Formula & Symmetry & Case & Functional & Remark & Result \\
\hline
trigonal Hf₂NbS₃Te₃ & #156 & substitutional Bi impurity at the Te site (site 2 of 3), site fraction 1/12 & HSE03 & - & density of states within about 0.4 eV of the Fermi level 0.391 states/eV per atom \\
tetragonal ScZr₃Cu₄(110) & #123 & slab thickness = 11.3 Å & r²SCAN-L & - & work function 3.62 eV \\
orthorhombic Cs₂LiBi & #63 & neutral Bi vacancy, relative to the pure elements, supercell of 32 atoms & r²SCAN+rVV10 & - & formation energy 3.28 eV \\
MoAl4 & P1 & Si substituting for Al (site 2 of 7), 1 in 24 & r²SCAN & - & lattice constant a 5.161 Å; lattice constant b 5.248 Å; lattice constant c 9.205 Å; mean distance from the doped site to its 13 nearest neighbours 2.877 Å; change in volume per atom -0.764 % \\
orthorhombic Fe₂CoPt₃Ni₂ & #47 & substitutional Al impurity at the Fe site, site fraction 1/8 & r²SCAN & - & density of states within about 0.4 eV of the Fermi level 0.450 states/eV per atom; spin polarisation near the Fermi level -39.47 %; net spin moment of the cell 40.73 μB; largest spin moment on one atom 3.370 μB \\
tetragonal Ir₄Cu & #87 & - & MACE-MPA-0 (machine-learned potential) & - & volume 13.9 Å³ per atom \\
VSe5 & Cmcm & sheet, 1 layer & r²SCAN+rVV10 & doubtful & work function 4.54 eV \\
rhombohedral YZr₂Cu₉ & #166 & neutral Cu vacancy (site 1 of 3), supercell of 36 atoms & HSE03 & - & density of states within about 0.4 eV of the Fermi level 0.730 states/eV per atom \\
trigonal RhMn₃Se₈ & #164 & - & rVV10 & - & formation energy -0.42 eV per atom \\
monoclinic HfTiSi₂ & #5 & - & SevenNet-0 (machine-learned potential) & - & bulk modulus 144 GPa \\
trigonal Zr₆RuTe₂ & #157 & substitutional Cl impurity at the Te site, site fraction 1/6 & r²SCAN & - & density of states within about 0.4 eV of the Fermi level 0.754 states/eV per atom \\
CrIr₂ & - & slab cut parallel to the (001) plane, ~8 Å thick ({0001} of the parent hexagonal lattice) & r²SCAN & - & work function 5.23 eV \\
MgScZr₂ & - & slab cut parallel to the (110) plane, ca. 9 Å thick & GGA-PBEsol & - & lattice constant a 4.450 Å; lattice constant b 9.059 Å; mean distance to the nearest neighbour 3.022 Å; height between the outermost atoms 6.872 Å \\
orthorhombic Cu2GeSe3 & Imm2 & Pb substituting for Ge, 1 in 5 & HSE & - & density of states within about 0.4 eV of the Fermi level 0.127 states/eV per atom \\
sulphotsumoite (Bi₃Te₂S) & - & substitutional Ti impurity at the Bi site (next to 3 Bi), site fraction 1/18 & HSEsol & - & calculated widest gap near the Fermi level 0.211 eV; calculated gap between filled and empty levels 0.000 eV; largest spin moment on one atom 0.088 μB \\
tetragonal SrMg₂Rh₂(100) & #127 & slab thickness = 7.8 Å & PET-MAD-S 1.6 (machine-learned potential) & - & surface energy 1.28 J/m² \\